Simulation summary

Task: estimate the rVV10 result for ZrS2Br2 (C2/m, #12).
Answer: E_f -1.4 eV/atom

Task: estimate the HSE06 result for CdHg2ZnS4 (Cm, #8) (-0.5% uniaxial deformation along [100]).
Answer: frequency of the lowest Γ-point optical mode (negative values denote imaginary frequencies) 26.85 cm-1

Task: estimate the r2SCAN+D3(BJ) result for Zr4P2Se3S (Pm, #6) (-1.5% uniaxial deformation along [100]).
Answer: frequency of the lowest Γ-point optical mode (negative values denote imaginary frequencies) 91.04 cm-1

Q: What does r2SCAN give for ZnGa2SnN4 (Pmm2, #25)?
A: The length of lattice vector a is 3.281 Å, the lattice parameter b is 6.549 Å, the lattice parameter c is 4.634 Å, the D_calc is 6.330 g/cm3, the mean nearest-neighbour (NN) spacing is 1.964 Å and the average distance from Ga to its 4 nearest neighbors is 1.968 Å.

Q: What does PBEsol give for MoFeCoPb (F-43m)?
A: The frequency of the lowest Γ-point optical mode (negative values denote imaginary frequencies) is 129.3 cm-1.

Q: What does r2SCANh+SOC give for BaCaBeSb2 (Cmc21) (at 1 GPa)?
A: The calculated smallest valence-to-conduction band gap at the same k-point is 0.887 eV.

Q: What does r2SCAN give for Ti3MoNi2 (P4/mmm, #123)?
A: The c-axis resistivity scaling figure of merit (ρ_0λ) is 13.39 10⁻¹⁶ Ω m².

Q: What does SevenNet-l3i5 (machine-learned potential) give for VFeCoSn (F-43m)?
A: The volume is 14 Å³/atom.